Calculated properties

Within LAK on r2SCAN geometries, an O atom (bonded to 2 Ga and 1 Zn at 1.86 to 1.97 Å) in InGaZnO4 in a low-density amorphous state at 4.75 g/cm³ (sample 1, generated by quenching, no defect introduced) (remark: such values missed their lab check; a learned potential made the glass) is found to have a nuclear quadrupole coupling constant C_Q of ¹⁷O of 4.70 MHz. An O atom (bonded to 2 In at 1.99 Å) in In-Ga-Zn oxide (amorphous, 2:1:1 metal atomic ratio) (sample 5, generated by quenching, no defect introduced) was studied in r2SCAN with semicore states (remark: such values missed their lab check; a learned potential made the glass), where its nuclear quadrupole coupling constant C_Q of ¹⁷O equals 5.73 MHz. An O atom (bonded to 1 In and 2 Ga; 3.04 Å from the defect) at an O vacancy (charge +2; the missing O was bonded to 3 In and 1 Ga; nearest metals Ga at 2.1 Å, In at 2.4 Å, In at 2.6 Å, Ga at 3.2 Å and In at 3.3 Å) in amorphous In-Ga-O with In:Ga = 2:1 was studied in HSE06 on r2SCAN geometries (remark: such values missed their lab check; a learned potential made the glass), where its nuclear quadrupole coupling constant C_Q of ¹⁷O equals 4.06 MHz. Within r2SCAN with semicore states, an O atom (bonded to 2 In, 1 Ga and 1 Zn at 1.91 to 2.27 Å) in In-Ga-Zn oxide (amorphous, 2:1:3 metal atomic ratio) (sample 2, generated by quenching, no defect introduced) (remark: such values missed their lab check; a learned potential made the glass) is found to have a nuclear quadrupole coupling constant C_Q of ¹⁷O of 2.49 MHz. An O atom (bonded to 2 In, 1 Ga and 1 Zn; 2.42 Å from the defect) at an O vacancy holding two H (charge +2; as one H on metal and a hydroxyl; the missing O was bonded to 3 In and 1 Zn; nearest metals In at 2.0 Å, Zn at 2.1 Å, In at 2.3 Å, In at 2.7 Å and Ga at 3.1 Å) in In-Ga-Zn oxide (amorphous, 4:2:3 metal atomic ratio) was studied in r2SCAN (remark: such values missed their lab check; a learned potential made the glass), where its nuclear quadrupole coupling constant C_Q of ¹⁷O equals -2.50 MHz and its η (EFG) equals 0.66. Within LAK on r2SCAN geometries, an O atom (bonded to 2 Ga; to 1 In and 2 Ga without the defect; 2.47 Å from the defect) at an O vacancy (charge 0; the missing O was bonded to 1 In and 2 Ga; nearest metals Ga at 2.0 Å, In at 2.0 Å, Ga at 2.7 Å, Ga at 3.2 Å and In at 3.5 Å) in amorphous In-Ga-O with In:Ga = 3:1 (remark: such values missed their lab check; a learned potential made the glass) is found to have a nuclear quadrupole coupling constant C_Q of ¹⁷O of -4.30 MHz. An O atom (bonded to 2 In and 2 Ga at 1.93 to 2.27 Å) in In-Ga-Zn oxide (amorphous, 4:1:1 metal atomic ratio) (sample 3, generated by quenching, no defect introduced) was studied in HSE06 on r2SCAN geometries (remark: such values missed their lab check; a learned potential made the glass), where its nuclear quadrupole coupling constant C_Q of ¹⁷O equals 3.99 MHz. An O atom (bonded to 2 In and 2 Ga; 3.91 Å from the defect) at interstitial H (charge -1; as H on metal; nearest metals Ga at 1.6 Å, Ga at 2.0 Å, Ga at 2.4 Å, In at 3.1 Å and Ga at 3.2 Å) in amorphous In-Ga-O with In:Ga = 1:5 was studied in HSE06 on r2SCAN geometries (remark: such values missed their lab check; a learned potential made the glass; usually not the lowest form at this charge; the sign means little, as η is near 1), where its nuclear quadrupole coupling constant C_Q of ¹⁷O equals 3.05 MHz. Within r2SCAN, an O atom (bonded to 1 In and 2 Ga; 3.18 Å from the defect) at interstitial H (charge -1; as a hydroxyl; nearest metals Zn at 2.3 Å, Zn at 2.4 Å, Ga at 2.5 Å, In at 2.7 Å and In at 3.0 Å) in amorphous In-Ga-Zn oxide (In:Ga:Zn = 1:2:1) (remark: such values missed their lab check; a learned potential made the glass; metals trap two of the electrons, and in HSE06 such forms are almost never as stable as charge +1) is found to have a nuclear quadrupole coupling constant C_Q of ¹⁷O of 5.26 MHz and a η (EFG) of 0.48. Within HSE06 on r2SCAN geometries, an O atom (bonded to 4 In; 2.40 Å from the defect) at an O vacancy holding two H (charge 0; as two H on metals; the missing O was bonded to 4 In; nearest metals In at 2.1 Å, In at 2.2 Å, In at 2.7 Å, In at 3.0 Å and In at 3.5 Å) in amorphous In-Zn-O with In:Zn = 2:1 (remark: such values missed their lab check; a learned potential made the glass; the structure isn't a minimum in HSE06) is found to have a nuclear quadrupole coupling constant C_Q of ¹⁷O of -2.15 MHz. An O atom (neighbours Zn at 1.94 Å (which has 4 O), In at 2.10 Å (5 O), In at 2.16 Å (5 O), Zn at 2.21 Å (4 O); 2.56 Å from the defect) at interstitial H (charge -1; as H on metal; nearest metals Zn at 1.6 Å, In at 2.1 Å, Zn at 2.6 Å, Zn at 3.2 Å and Zn at 3.2 Å) in amorphous In-Zn oxide (In:Zn = 1:5) was studied in r2SCAN (remark: such values missed their lab check; a learned potential made the glass; usually not the lowest form at this charge), where its nuclear quadrupole coupling constant C_Q of ¹⁷O equals 3.31 MHz and its η (EFG) equals 0.83.